crystal & space group & method & result & observed \\
\hline
Sc2CrCo3 & P63/mmc & DFT-r2SCAN & unscreened Drude plasma energy 2.68 eV; lowest principal unscreened plasma frequency 2.03 eV; lowest volume plasmon energy Ep 9.33 eV; plasmonic figure of merit −ε′/ε″ at 633 nm 0.10; fraction of incident sunlight absorbed by an opaque specimen 40 %; luminous transmittance T_lum for a 10 nm thin film 20 % & - \\
Pt₂HfSi & Cmcm & DFT-r2SCAN & unscreened Drude plasma energy 3.68 eV; lowest principal unscreened plasma frequency 2.60 eV; lowest volume plasmon energy Ep 20.10 eV; fraction of incident sunlight absorbed by an opaque specimen 52 %; luminous transmittance T_lum for a 10 nm thin film 19 %; hyperbolic bandwidth 0.00 eV & - \\
YSc₂GaO & P4/mmm & DFT-r2SCAN & unscreened Drude plasma energy 3.81 eV; lowest principal unscreened plasma frequency 3.75 eV; lowest volume plasmon energy Ep 9.16 eV; plasmonic figure of merit −ε′/ε″ at 633 nm 0.08; fraction of incident sunlight absorbed by an opaque specimen 47 %; luminous transmittance T_lum for a 10 nm thin film 23 % & - \\
Y₄AuTe₂S & P2/m & r²SCAN+rVV10 & unscreened Drude plasma energy 2.61 eV; lowest principal unscreened plasma frequency 2.03 eV; lowest volume plasmon energy Ep 15.32 eV; fraction of incident sunlight absorbed by an opaque specimen 57 %; luminous transmittance T_lum for a 10 nm thin film 52 %; hyperbolic bandwidth 0.00 eV & - \\
CeAm2N3 & Immm & DFT-r2SCAN & unscreened Drude plasma energy 1.70 eV; lowest principal unscreened plasma frequency 1.06 eV; lowest volume plasmon energy Ep 13.58 eV; fraction of incident sunlight absorbed by an opaque specimen 63 %; luminous transmittance T_lum for a 10 nm thin film 57 %; hyperbolic bandwidth 0.00 eV & - \\
Ca3Pt4Ge4 & Immm & DFT-r2SCAN & unscreened Drude plasma energy 4.11 eV; lowest principal unscreened plasma frequency 2.69 eV; lowest volume plasmon energy Ep 14.61 eV; plasmonic figure of merit −ε′/ε″ at 633 nm 0.58; fraction of incident sunlight absorbed by an opaque specimen 41 %; luminous transmittance T_lum for a 10 nm thin film 43 % & - \\
LaHfPt₂Al & I4̄m2 & DFT-r2SCAN & unscreened Drude plasma energy 3.42 eV; lowest principal unscreened plasma frequency 1.98 eV; lowest volume plasmon energy Ep 14.00 eV; plasmonic figure of merit −ε′/ε″ at 633 nm 0.34; fraction of incident sunlight absorbed by an opaque specimen 44 %; luminous transmittance T_lum for a 10 nm thin film 32 % & - \\
Y₂NiPt₄Si₃ & P4̄m2 & DFT-r2SCAN & unscreened Drude plasma energy 3.98 eV; lowest principal unscreened plasma frequency 2.21 eV; lowest volume plasmon energy Ep 17.26 eV; plasmonic figure of merit −ε′/ε″ at 633 nm 0.15; fraction of incident sunlight absorbed by an opaque specimen 43 %; luminous transmittance T_lum for a 10 nm thin film 33 % & - \\
La2MgRh4Sb3 & P-4m2 & DFT-r2SCAN & unscreened Drude plasma energy 2.86 eV; lowest principal unscreened plasma frequency 1.93 eV; lowest volume plasmon energy Ep 14.82 eV; fraction of incident sunlight absorbed by an opaque specimen 48 %; luminous transmittance T_lum for a 10 nm thin film 28 %; hyperbolic bandwidth 0.00 eV & - \\
La₂Rh₂In & Immm & DFT-r2SCAN & unscreened Drude plasma energy 3.67 eV; lowest principal unscreened plasma frequency 3.02 eV; lowest volume plasmon energy Ep 10.47 eV; fraction of incident sunlight absorbed by an opaque specimen 45 %; luminous transmittance T_lum for a 10 nm thin film 27 %; hyperbolic bandwidth 0.00 eV & - \\
Ca₃Ag₂Ge₃ & Cmcm & DFT-r2SCAN & unscreened Drude plasma energy 3.15 eV; lowest principal unscreened plasma frequency 2.34 eV; lowest volume plasmon energy Ep 12.95 eV; fraction of incident sunlight absorbed by an opaque specimen 53 %; luminous transmittance T_lum for a 10 nm thin film 26 %; hyperbolic bandwidth 0.00 eV & - \\
AgZn₂Al & Pmmm & DFT-r2SCAN & unscreened Drude plasma energy 7.69 eV; lowest principal unscreened plasma frequency 6.68 eV; lowest volume plasmon energy Ep 12.16 eV; plasmonic figure of merit −ε′/ε″ at 633 nm 1.1; fraction of incident sunlight absorbed by an opaque specimen 20 %; luminous transmittance T_lum for a 10 nm thin film 16 % & - \\
Au14ZnGa & Cmmm & DFT-r2SCAN & unscreened Drude plasma energy 7.10 eV; lowest principal unscreened plasma frequency 6.98 eV; plasmonic figure of merit −ε′/ε″ at 633 nm 2.4; fraction of incident sunlight absorbed by an opaque specimen 22 %; luminous transmittance T_lum for a 10 nm thin film 49 %; hyperbolic bandwidth 0.00 eV & - \\
Y2NiIr3P4 & P-4m2 & DFT-r2SCAN & unscreened Drude plasma energy 3.90 eV; lowest principal unscreened plasma frequency 2.77 eV; lowest volume plasmon energy Ep 20.18 eV; fraction of incident sunlight absorbed by an opaque specimen 48 %; luminous transmittance T_lum for a 10 nm thin film 38 %; hyperbolic bandwidth 0.00 eV & - \\
Y₃Ni₄In₄ & Immm & DFT-r2SCAN & unscreened Drude plasma energy 3.61 eV; lowest principal unscreened plasma frequency 2.78 eV; lowest volume plasmon energy Ep 12.98 eV; plasmonic figure of merit −ε′/ε″ at 633 nm 0.13; fraction of incident sunlight absorbed by an opaque specimen 39 %; luminous transmittance T_lum for a 10 nm thin film 25 % & - \\
Ta₃CP & Cmcm & DFT-r2SCAN & unscreened Drude plasma energy 4.97 eV; lowest principal unscreened plasma frequency 3.94 eV; lowest volume plasmon energy Ep 22.47 eV; plasmonic figure of merit −ε′/ε″ at 633 nm 0.09; fraction of incident sunlight absorbed by an opaque specimen 38 %; luminous transmittance T_lum for a 10 nm thin film 27 % & - \\
SrGa₆ & P4/mmm & DFT-r2SCAN & unscreened Drude plasma energy 5.19 eV; lowest principal unscreened plasma frequency 3.03 eV; lowest volume plasmon energy Ep 13.24 eV; plasmonic figure of merit −ε′/ε″ at 633 nm 0.12; fraction of incident sunlight absorbed by an opaque specimen 37 %; luminous transmittance T_lum for a 10 nm thin film 17 % & - \\
Ca₃Hf₂ZrAs₆ & C2/m & DFT-r2SCAN & unscreened Drude plasma energy 2.08 eV; lowest principal unscreened plasma frequency 1.76 eV; lowest volume plasmon energy Ep 16.75 eV; fraction of incident sunlight absorbed by an opaque specimen 58 %; luminous transmittance T_lum for a 10 nm thin film 40 %; hyperbolic bandwidth 0.00 eV & - \\
ScMg₂Bi & P4/mmm & DFT-r2SCAN & unscreened Drude plasma energy 5.40 eV; lowest volume plasmon energy Ep 12.78 eV; fraction of incident sunlight absorbed by an opaque specimen 40 %; luminous transmittance T_lum for a 10 nm thin film 25 %; hyperbolic bandwidth 0.00 eV; average interband dielectric loss factor ε″ over the 800–2500 nm band 21 & - \\
bcc Fe & Im3̄m & DFT-r2SCAN & unscreened Drude plasma energy 6.99 eV; lowest volume plasmon energy Ep 6.95 eV; plasmonic figure of merit −ε′/ε″ at 633 nm 0.01; fraction of incident sunlight absorbed by an opaque specimen 40 %; luminous transmittance T_lum for a 10 nm thin film 26 %; average interband dielectric loss factor ε″ over the 800–2500 nm band 9.7 & plasma energy = 4.1 eV \\
LaZrAsO & P4/nmm & DFT-r2SCAN & unscreened Drude plasma energy 3.31 eV; lowest principal unscreened plasma frequency 0.46 eV; lowest volume plasmon energy Ep 1.37 eV; above-plasmon transparency window width 0.34 eV; fraction of incident sunlight absorbed by an opaque specimen 63 %; luminous transmittance T_lum for a 10 nm thin film 54 % & - \\
PdGa2 & Fm-3m & DFT-r2SCAN & unscreened Drude plasma energy 8.67 eV; lowest volume plasmon energy Ep 14.48 eV; plasmonic figure of merit −ε′/ε″ at 633 nm 1.8; fraction of incident sunlight absorbed by an opaque specimen 22 %; luminous transmittance T_lum for a 10 nm thin film 41 %; average interband dielectric loss factor ε″ over the 800–2500 nm band 19 & - \\
Hf3Ni2PtZn3 & P-62m & DFT-r2SCAN & unscreened Drude plasma energy 4.00 eV; lowest principal unscreened plasma frequency 3.31 eV; lowest volume plasmon energy Ep 13.86 eV; fraction of incident sunlight absorbed by an opaque specimen 43 %; luminous transmittance T_lum for a 10 nm thin film 18 %; hyperbolic bandwidth 0.00 eV & - \\
Ba₂InReO₆ & Fm3̄m & DFT-r2SCAN & unscreened Drude plasma energy 1.66 eV; lowest volume plasmon energy Ep 0.87 eV; above-plasmon transparency window width 2.69 eV; fraction of incident sunlight absorbed by an opaque specimen 83 %; luminous transmittance T_lum for a 10 nm thin film 95 %; average interband dielectric loss factor ε″ over the 800–2500 nm band 0.11 & - \\